Calculations on Ag on the Hg site (next to 1 Cl and 1 P) in monoclinic Hg$_2$PCl$_2$ [C2/m] (1 of 12 replaced) with DFT (LDA) (remark: doubtful: it includes the strain energy of another functional's geometry) yield a substitutional energy of 1.07 eV.

Calculations on Mg substituting for Ru in RuB [P-6m2] (1 in 18) with SevenNet-l3i5 (machine-learned potential) yield a substitutional energy of 1.52 eV.

With SOGGA, we obtain for P on the Ge site in tetragonal Y$_4$SiGeS$_2$ [I$\bar{4}$m2] (1 of 4 replaced) (remark: doubtful: it includes the strain energy of another functional's geometry) a substitutional energy of -1.75 eV.

With DFT-r2SCAN, we obtain for K on the Ca site in tetragonal CaAl$_2$S$_4$ [I422] (1 of 4 replaced) a substitutional energy of 3.25 eV.

Calculations on Ga on the Sn site in hexagonal Zr$_6$IrSn$_2$ [P$\bar{6}$2m] (1 of 6 replaced) with r²SCAN+SOC (remark: doubtful: it includes the strain energy of another functional's geometry) yield a substitutional energy of 0.26 eV.

Calculations on Si substituting for Bi (site 2 of 3) in Bi3SbTe6 [P21/m] (1 in 12) with SevenNet-l3i5 (machine-learned potential) yield a substitutional energy of 0.96 eV.

With BLYP, we obtain for sodium on the potassium site (next to 3 Bi and 6 K) in hexagonal BiK2Rb [P-6m2, #187] (1 out of 12) (remark: doubtful: it includes the strain energy of another functional's geometry) a substitutional energy of 0.02 eV.

With DFT-PBEsol, we obtain for Cu on the Au site (12-fold site) in tetragonal MgAu$_5$Al [P4/mmm] (1 of 20 replaced) a substitutional energy of 0.42 eV.

With DFT-r2SCAN, we obtain for vanadium on the Al site in tetragonal NiAl$_2$O$_4$ [I4$_1$/amd] (1 of 8 replaced) (remark: doubtful: the cell isn't fully relaxed) a substitutional energy of 0.80 eV.

Calculations on Pt on the Pd site (15-fold site) in orthorhombic V$_3$Pd$_4$ [Cmmm] (1 of 16 replaced) with DFT-PBEsol yield a substitutional energy of -0.39 eV.

Calculations on Ge on the Sb site (site 1 of 3) in tetragonal Ga$_4$AlSb$_5$ [I$\bar{4}$m2] (1 of 15 replaced) with DFT (LDA) (remark: doubtful: it includes the strain energy of another functional's geometry) yield a substitutional energy of 0.67 eV.

With DFT-PBEsol, we obtain for Zn on the In site (next to 12 Cu, 3 Hf and 1 In) in monoclinic HfCu$_8$In$_3$ [Cm] (1 of 9 replaced) a substitutional energy of -0.06 eV.